Simulation summary

## am-InGaZnO4, O atom (bonded to 4 In at 2.12 to 2.30 Å), defect-free, melt-quenched sample 8
r2SCAN with semicore states results
remark: such values missed their lab check; a learned potential made the glass
quadrupole coupling C_Q of ¹⁷O: -1.21 MHz